Formula & Symmetry & System & Theory & Result & experiment \\
\hline
chromium monosilicide (CrSi) & P2$_1$3 & [111] axis strained by +1.5%, remaining dimensions unchanged & DFT (PBE) & calculated band gap 0.00 eV & unstrained CrSi (P213): band gap = 0 eV (metallic, no gap) \\
ordered PdGe$_{0.5}$Si$_{0.5}$ & P2$_1$ & biaxial ε$_∥$ = -0.8%, (001) plane & DFT (PBEsol) & volume 14.9 Å³ per atom & - \\
GeSi$_6$C & Pm & - & DFT-LDA & density of states within about 0.2 eV of the Fermi level 0.085 states/eV per atom & - \\
KLaRu$_2$O$_6$ & P4/mmm & -3% biaxial strain in (100), no Poisson relaxation & DFT (PBEsol) & mean distance to the nearest neighbour 2.044 Å; shortest distance from K to its first shell of neighbours 2.751 Å; longest distance from K to its first shell of neighbours 2.847 Å & - \\